First-principles data

crystal & case & functional & remark & ΔG(separated reactants → product complex) at 25 °C [kJ mol⁻¹] \\
\hline
the aqueous cleavage of the Si-Si bond of Si(OH)3-SiH3 (a cluster model of silicon) by OH⁻ & 6 further explicit waters, etchant at 1 mol/L, associative path & r2SCAN-D4/SMD//B3LYP-D4 & this method missed its lab check & -124.3 \\
the aqueous cleavage of the Si-O bond of Si(OSiH3)2F-OSiH3 (a cluster model of SiO2) by water (helped by H2SO4) & 3 further explicit waters, etchant at 1 mol/L, its parts already together, associative path & ωB97M-V/SMD//B3LYP-D4 & this method missed its lab check & 43.3 \\
the aqueous cleavage of the Hf-O bond of Hf(OH)3-OSi(OH)3 (a cluster model of a silicate of Hf) by HF with H3O⁺ & 3 further explicit waters, etchant at 1 mol/L, its parts already together, a path on which the metal first binds the new group & PBE0-D3(BJ)/SMD//B3LYP-D4 & this method missed its lab check; includes the metal's uptake of water; the metal may hold too few waters; forms with a further bridge, which can be much lower, were left out & -83.1 \\
the aqueous cleavage of the Si-N bond of Si(OH)3-NHSiF3 (a cluster model of silicon nitride) by OH⁻ & 3 further explicit waters, etchant at 1 mol/L, associative path & PBE0-D3(BJ)/SMD//B3LYP-D4 & this method missed its lab check & -33.6 \\